LDA predicts that a (001)-stacked superlattice of perovskite-structured SrTiO₃ and CaTiO₃ (1 and 3 cation planes in turn, stress-free, space group Pmc21, pseudocubic axes a ≤ b, single domain at 0 K and fixed strain) (remark: the same calculation in r2SCAN+rVV10 missed its lab check; the cell is polar, so this may be a frozen ferroelectric's response; omits the quantum motion that keeps real SrTiO3 non-polar) has a dielectric constant κ normal to the layers, averaged over the field range ±1 MV/cm of 148, a field-induced out-of-plane polarization at 1 MV/cm of 13.05 μC/cm2 and an energy storage density at 1 MV/cm perpendicular to the layers of 5.67 J/cm³.

LDA predicts that a perovskite cell of 8 BaTiO₃ units with 1 of its barium atoms replaced by lead (R3m, relaxed at zero stress, pseudocubic axes a ≤ b ≤ c, monodomain, mechanically clamped response at 0 K) (remark: the same calculation in r2SCAN+rVV10 missed its lab check; seems to include a switch that may be irreversible; the cell is polar, so this may be a frozen ferroelectric's response) has an effective k value along c over ±1 MV/cm of 294, a field-induced polarization at 1 MV/cm along c (stiffer field polarity) of 7.03 μC/cm2, a stored energy density at 1 MV/cm along c (stiffer field polarity) of 3.18 J/cm³, a field-induced polarization at 1 MV/cm along c (softer field polarity) of 44.86 μC/cm2 and a c-axis energy storage density (ESD) at 1 MV/cm for the softer polarity of 4.20 J/cm³.

LDA predicts that perovskite-phase NaNbO₃ (R3c, relaxed at zero stress, pseudocubic axes a ≤ b ≤ c, monodomain, mechanically clamped response at 0 K) (remark: the same calculation in r2SCAN+rVV10 missed its lab check; functionals give different space groups; the cell is polar, so this may be a frozen ferroelectric's response) has an effective k value along c over ±1 MV/cm of 53.5, a field-induced polarization at 1 MV/cm along c (stiffer field polarity) of 3.88 μC/cm2, a stored energy density at 1 MV/cm along c (stiffer field polarity) of 1.83 J/cm³, a field-induced polarization at 1 MV/cm along c (softer field polarity) of 5.42 μC/cm2 and a c-axis energy storage density (ESD) at 1 MV/cm for the softer polarity of 2.89 J/cm³.

r2SCAN+rVV10 with PBEsol's Born charges and ε∞ gives defective rutile TiO₂ with 4 Ti substituted by P and 1 additional Ti atom removed in a cell of 12 formula units (configuration: lowest energy found, geometry: stress-free, space group: C2, axes: ideal rutile with a ≤ b, single domain, 0 K, fixed strain) (remark: this method missed its lab check; the rutile cell is partly reconstructed; undoped rutile TiO2 comes out much too soft) an effective k value along c over ±1 MV/cm of 21.2, an induced polarisation along the c axis at 1 MV/cm of 1.79 μC/cm2 and a dielectric energy density at an applied field of 1 MV/cm in the c direction of 0.89 J/cm³.